First-principles data

interstitial O in amorphous In-Zn oxide (In:Zn = 1:1), at a site where it rests at charge 0 as a peroxide ion, with O bonded to Zn at 2.04 Å, In at 2.21 Å, Zn at 2.27 Å, and O bonded to Zn at 2.07 Å, In at 2.17 Å, Zn at 2.28 Å; r2SCAN meta-GGA (remark: a learned potential made the glass; not checked against measurements, and a related check on crystals missed; the RPA puts such levels lower in energy; one site in one model; in a larger cell the conduction band may take its electrons); (0/-2) defect level below the bottom of the conduction band 0.36 eV
clean Si(111)-2×2 with adatoms, reaction BCl3(g) → BCl2* + Cl* (dissociative adsorption; BCl2 goes to the Si rest atom and Cl to the Si adatom) at an adatom and the nearest rest atom (bare Si and bare Si), 1.54 nm² cell; HSE06-D3(BJ)//r²SCAN+rVV10 (remark: not checked against measurements); E(pre-reaction complex) − E(surface) − E(gas-phase reactant) -1.55 eV; final-state energy referenced to the separated reactants -2.33 eV
missing O atom near the interface of Al2O3 with 4H-SiC(0001), 3.4 Å into the amorphous Al2O3 from interface 1, the Si face, (0001), of 4H-SiC against Al2O3, at a site bonded to 3 Al, Fermi level at the VBM of 4H-SiC, against O2 molecules; HSE06 hybrid DFT (remark: one site in one model; includes a wider rearrangement of the stack; not converged with the cell's size; not checked against measurements); defect formation energy E_f for q = +1 5.66 eV
bare Cu(111) surface, trimethylaluminium adsorbed on a full inhibitor layer of acetic acid (bound by AcOH → C2H3O2* + ½ H2; 6.7 per nm²), at a gas pressure of 10 Pa, in a 1.48 nm² simulation cell; transition-state theory on rev-vdW-DF2//r²SCAN+rVV10 (remark: not checked against measurements; with estimated vibrations); log10 of the fractional coverage of physisorbed or chemisorbed intact molecules in equilibrium with the gas at 250 °C, not counting reactions -9.4
low-density amorphous InGaZnO4 (4.75 g/cm³), O atom (of those within 4 Å) whose 1s level changes most at an O vacancy (charge 0); LAK with a full core hole on r²SCAN geometries (remark: such values missed their lab check; a learned potential made the glass; some sites aren't minima in HSE06; some sites include a lasting rearrangement of the glass); ΔE_onset at the O K absorption edge (same atom, with defect minus without), mean over 15 sites -0.34 eV; minimum signed shift among 15 sites of the O K-edge NEXAFS onset from that of the same atom in the defect-free cell -1.03 eV; shift in the O K-edge onset energy relative to the same atom in the defect-free structure, highest value among 15 sites 0.22 eV; standard deviation (1σ) of the O K-edge absorption onset shift over 15 sites 0.36 eV; O K-edge onset shift relative to the same atom without the defect, averaged over the 3 sites bonded to 2 In and 1 Ga -0.22 eV; shift of the onset of the O K-edge absorption (relative to the same atom without the defect, mean over the 4 sites where it's bonded to 1 In, 1 Ga and 1 Zn) -0.52 eV
surface dissociation AlH2(N(CH3)3)* → AlH2* + N(CH3)3* on NiAl(110) with Al/Ni termination; harmonic transition-state theory on RPBE//rev-vdW-DF2; log10 of the forward rate coefficient in s⁻¹ at 200 °C 8.1; log10 of the forward rate coefficient in s⁻¹ at 300 °C 9.1; log10 of the forward rate coefficient in s⁻¹ at 400 °C 9.8; log10 of the backward rate constant in site⁻¹ s⁻¹ at 300 °C and unit coverages 11.1
Ni2Al3 intermetallic (space group P-3m1, #164); RPBE (remark: not checked against measurements); Schottky formation energy per f.u. (isolated vacancies) 9.15 eV; antisite defect pair formation energy in the dilute limit, without binding energy 2.79 eV; nickel vacancy-interstitial pair formation energy, defects far apart 1.22 eV; aluminum vacancy-interstitial pair formation energy, defects far apart 3.18 eV
bare W(110), reaction Mo(NtBu)2(NMe2)2 → Mo(NtBu)(NMe2)2* + NtBu* (Mo(NtBu)2(NMe2)2 = bis(tert-butylimido)bis(dimethylamido)molybdenum) at a full inhibitor layer of butylphosphonic acid (bound by BuPO3H2 → PC4H10O3* + ½ H2; 5.4 per nm²), less one molecule per cell,, 1.48 nm² cell; r²SCAN+rVV10 (remark: not checked against measurements; a surface atom is drawn up, over an unknown barrier; the reference layer relaxed to a lower form; the top may be a constrained point on the way into the layer); energy of the transition state with respect to the separated reactants 9.29 eV; shift of the transition-state energy by the inhibitor, inhibited less uninhibited surface, each at its best site 14.47 eV
Si(OSiH3)2F-OSiH3 + 2 HF reaction (aqueous, Si-O cleavage, SiO2 cluster model), associative mechanism, 3 additional explicit waters, preformed etchant complex at 1 mol/L; ωB97M-V/SMD//B3LYP-D4 (remark: this method missed its lab check); gas-phase electronic contribution to the activation free energy at 25 °C 2.6 kJ mol⁻¹; contribution of implicit solvation to the free energy of activation at 25 °C -22.7 kJ mol⁻¹; ZPE correction to the activation free energy at 25 °C 13.5 kJ mol⁻¹; ΔH‡_thermal (25 °C, excl. ZPE) -3.9 kJ mol⁻¹; −TΔS‡ at 25 °C 68.2 kJ mol⁻¹
gaseous Si(NHtBu)2, name: bis(tert-butylamido)silicon; binary-encounter-Bethe (BEB) theory on Hartree-Fock orbitals with an ωB97M-V threshold (remark: not checked against measurements); total cross section for ionization by electron impact at 70 eV 28.6 Å²; total cross section for ionization by electron impact at 100 eV 27.8 Å²; total cross section for ionization by electron impact at 200 eV 22.0 Å²; total cross section for ionization by electron impact at 500 eV 12.8 Å²; total cross section for ionization by electron impact at 1000 eV 7.75 Å²
gaseous LuI⁺, doublet, cation of: lutetium monoiodide; ωB97X-D3(BJ); ZPE 0.015 eV; harmonic vibrational frequency 246 cm^-1
γ-InSe, B interstitial defect; HSE06 hybrid DFT (remark: this charge state isn't settled); shortest B–Se separation, defect charge +3 1.98 Å; shortest B–Se separation, defect charge +1 1.96 Å; shortest B–Se separation, defect charge 0 1.82 Å; shortest B–Se separation, defect charge -1 1.87 Å
TiN(100) (clean surface), reaction Mo(PhEt)2 → Mo(PhEt)* + PhEt* (Mo(PhEt)2 = bis(ethylbenzene)molybdenum) at a full inhibitor layer of butanal (bound by butanal → C4H7O* + ½ H2; 5.6 per nm²), at a gas pressure of 10 Pa, in a 1.78 nm² simulation cell; transition-state theory on rev-vdW-DF2//r²SCAN+rVV10 (remark: not checked against measurements; a structure isn't fully relaxed; a surface atom is drawn up, over an unknown barrier; from a constrained structure, not a true saddle; its electronic state is in doubt; the inhibitors move aside, over an unknown barrier; with estimated vibrations); base-10 logarithm of the unimolecular rate constant from the adsorbed state in s⁻¹ at 250 °C -66.6
gaseous RhI⁻, doublet, anion of: rhodium monoiodide; PBE0-D3(BJ)//ωB97X-D3(BJ); quartet–doublet electronic energy gap (E_Q − E_D) 0.12 eV
w-AlN, Mg-vacancy pair (Mg_Al–Vac_N), lowest formation energy configuration for each q; HSE06 hybrid DFT (remark: not checked against measurements); relaxation volume in charge state 0 2.7 Å3; biaxial strain coefficient of the formation energy, (001) plane, tensile strain positive, charge state q = 0 -72 meV/%; strain derivative of the defect formation energy for uniaxial stress along [100] (tensile strain positive), charge state 0, minimum over defect orientations -28 meV/%; rate of change of the formation energy with uniaxial-stress tensile strain along [100], q = 0, highest value over orientations -21 meV/%
splitting of C2H2(ads) into 2 CH(ads) fragments over Si-terminated tetragonal MoSi2 (112); RPBE//rev-vdW-DF2 (remark: not checked against measurements; the surface itself rearranges); reaction energy for separately adsorbed reactants and products -0.54 eV